Calculated properties

Compound, Space group, Case, Functional, Remark, Substitution energy [eV]
Ca2Zn2In, P4/mbm, "Al_In center, sublattice concentration 1/6", DFT-PBEsol, -, 0.6
CaMnRuSi2, I-4m2, "Ge_Si center, sublattice concentration 1/10", DFT-PBEsol, -, 0.3
Zr3GeO8, I-42m, "Ti_Zr center (8-fold site), sublattice concentration 1/12", DFT-HSE06, -, 2.4
MgPtSi, Pnma, "Sb_Si center, sublattice concentration 1/16", vdW-DF3-opt2, doubtful: it includes the strain energy of another functional's geometry, 0.8